DFT results

When MoTe2 (P63/mmc) is measured, the density is 7.7 g/cm³ and the cohesive energy is 4.05 eV per atom (heats of formation).
Q: What does r2SCAN+rVV10 give for hexagonal MoTe$_{2}$?
A: The crystal density is 7.39 g cm⁻³, the E$_{hull}$ (compound itself excluded from the hull) is 13 meV/atom and the cohesive energy per atom is 3.96 eV per atom.

Task: estimate the hybrid DFT (HSE06) result for KBiO$_{3}$ in No. 201.
Answer: volume 16.7 A^3/atom

Task: estimate the DFT (r2SCAN) result for Mg9W12(OH)2S24Br16 in P3.
Answer: crystal density 5.11 g cm⁻³, E$_{hull}$ (compound itself excluded from the hull) 15 meV/atom and cohesive energy per atom 4.55 eV per atom

Q: What does DFT (r2SCAN) give for NaSr$_{7}$Ir$_{4}$Nb$_{4}$O$_{24}$(01$\bar{1}$2) in No. 146?
A: The γ$_{surf}$ is 1.50 J m-2.

Task: estimate the r2SCAN+rVV10 result for the (001) surface of Rb2HgCd2Te4 in Ibam.
Answer: ionization potential (IP) 3.23 eV

Q: What does r2SCAN+rVV10 give for SrLaMgFeO$_{6}$ in No. 146?
A: The maximum magnetic moment on an individual atom is 2.34 μB, the magnetization is 0.00 T and the energy by which FM order is favored over the best competing order is -15 meV per magnetic atom.

Q: What does DFT (r2SCAN) give for CoGeTeO$_{6}$ in No. 102?
A: The crystal density is 6.33 g cm⁻³, the E$_{hull}$ (compound itself excluded from the hull) is 29 meV/atom, the cohesive energy per atom is 4.45 eV per atom and the density of states at the Fermi energy is 0.02 per eV per atom.

Q: What does r2SCAN+rVV10 give for HgZnGa2As2Se2 in Pm?
A: The E$_{b}$ (hydrogenic donor) is 4.0 meV, the donor Bohr radius is 126.3 angstrom and the ε$_{static}$ (point-charge screening) is 14.4.

Q: What does DFT (r2SCAN) give for Mg$_{12}$GeAs$_{3}$N$_{4}$ in No. 229?
A: The heat of formation is -0.79 eV per atom.

Q: What does DFT (r2SCAN) give for Pt$_{2}$In$_{3}$(11$\bar{2}$0) in No. 164?
A: The electron work function is 4.50 eV.

Task: estimate the DFT (r2SCAN) result for LiMnPt$_{2}$ in No. 139.
Answer: volume 14.0 A^3/atom

Q: What does BEEF-vdW, on RPBE's structures give for eta-Fe$_{5}$Si$_{3}$(0001)?
A: The adsorption energy ΔE_H calculated with the BEEF-vdW functional is -0.43 eV, the adsorption energy ΔE_N calculated with the BEEF-vdW functional is 0.15 eV and the E$_{ads}$(H) − E$_{ads}$(N) (BEEF-vdW) is -0.58 eV.

Task: estimate the DFT (r2SCAN) result for Ni$_{2}$CuZn$_{2}$Si in No. 123.
Answer: compression modulus 163 GPa

Task: estimate the DFT (r2SCAN) result for TbBeP in No. 194.
Answer: elastic shear modulus 97 GPa and Young's modulus of elasticity 228 GPa

Q: What does DD-RSH-CAM, as a correction to r2SCAN+rVV10 give for Li$_{2}$CaS$_{2}$(0001) in No. 164?
A: The DD-RSH-CAM ionization potential is 5.47 eV and the electron affinity (EA) from the DD-RSH-CAM hybrid functional is 0.10 eV.

Q: What does RPBE give for PdPt$_{3}$Pb$_{4}$(102) in No. 11?
A: The hydrogen adsorption energy calculated with the RPBE functional is -0.10 eV, the sulfur adsorption energy calculated with the RPBE functional is -0.62 eV and the RPBE adsorption energy difference E$_{ads}$(H) − E$_{ads}$(S) is 0.52 eV.

Q: What does r2SCAN+rVV10 give for LaLuSe$_{3}$ in No. 63?
A: The volume is 26.5 A^3/atom.

Q: What does r2SCAN+rVV10 give for K$_{7}$Sc$_{15}$S$_{18}$ in No. 157?
A: The volume is 24.7 A^3/atom.

Task: estimate the DFT (r2SCAN) result for BiAsO4 in I41/amd.
Answer: ε$_{elec}$ from r2SCAN 4.41

Task: estimate the DFT (r2SCAN) result for FeNiSi in No. 62.
Answer: heat of formation -0.27 eV per atom

Task: estimate the DFT (r2SCAN) result for WPd$_{8}$ in No. 139.
Answer: net magnetic moment μ 0.00 μ_B/atom

Q: What does r2SCAN+rVV10 give for SrMg$_{2}$As$_{2}$ in No. 164?
A: The compression modulus is 54 GPa.

Q: What does hybrid DFT (HSE06) give for AgInSiSe$_{4}$ in No. 82?
A: The calculated band gap is 2.28 eV.

Q: What does hybrid DFT (HSE06) give for ScZrRh$_{2}$SbTe in No. 115?
A: The calculated minimum direct band gap is 1.45 eV and the calculated band-gap energy (incl. SOC) is 1.23 eV.